First-principles data

Q: What does rev-vdW-DF2 give for cyclo[CCH₂CH₂CHCHCHCH₂CH]* + O* → cyclo[CCH₂CH₂CCHCH₂CHCH]* + OH* on Ir(100)?
A: The C-H bond length in the transition state (breaking bond) is 1.41 Å, the hydrogen-oxygen distance in the activated complex (bond being formed) is 1.23 Å, the imaginary frequency of the transition state (magnitude, rigid slab) is 1522 cm⁻¹, the net Bader charge of the adsorbate at the transition state is -0.94 e and the ZPE(TS) − ZPE(reactant state) is -0.23 eV.

Task: estimate the rev-vdW-DF2 result for the reaction CH4* → CH3* + H* on Rh(211) precovered with 7.5 CH3 per nm² (1.07 nm² cell).
Answer: C-H bond length in the transition state (breaking bond) 1.53 Å, imaginary frequency of the transition state (magnitude, rigid slab) 763 cm⁻¹, net Bader charge of the adsorbate at the transition state -0.03 e and ZPE(TS) − ZPE(reactant state) -0.10 eV